* a Si dangling bond (backed by three O) with added H near the interface of SiO2 on Si(111), 4.8 Å into the amorphous SiO2 from interface 2: HISS (remark: one site in one model; a lower structure may be missing; the same calculation in HSE06 missed its lab check) binding energy with respect to atomic H (positive = exothermic binding), q = 0 → 0 4.34 eV, binding energy relative to an isolated H atom with the Fermi level at the Si valence band maximum (positive = bound) 4.18 eV, E$_{b}$ vs. free H atom (E$_{F}$ at Si midgap, positive if bound) 4.34 eV, binding energy E$_{b}$ with respect to a free H atom (E$_{F}$ at the Si CBM, E$_{b}$ > 0 if bound) 4.34 eV
* near-interfacial N-on-O defect (H added) in Al$_{2}$O$_{3}$ (amorphous) on In$_{2}$O$_{3}$(001) (bixbyite), 2.5 Å into the bixbyite In2O3 from interface 1: HISS (remark: one site in one model; the passivant doesn't stay bonded at the defect; not checked against measurements) binding energy with respect to atomic H (positive = exothermic binding), q = +3 → +3 3.00 eV, binding energy with respect to atomic H (positive = exothermic binding), q = +2 → +2 2.95 eV, E$_{bind}$ referenced to a free H atom (Fermi energy at the VBM of bixbyite-phase In$_{2}$O$_{3}$, positive if favorable) 4.82 eV
* N in place of O with additional H near the interface of amorphous SiO$_{2}$ atop amorphous InGaZnO$_{4}$ in model 2, 1.5 Å into the amorphous InGaZnO4 from interface 1: HSE06 (remark: one site in one model; an unsure charge correction; the passivant doesn't stay bonded at the defect; a nearby site is lower; a lower state of another sort isn't counted; includes a wider rearrangement of the stack; its depth differs with its charge; not checked against measurements) binding energy of H relative to a free H atom (positive if bound), Fermi level at the VBM of amorphous InGaZnO$_{4}$ 6.40 eV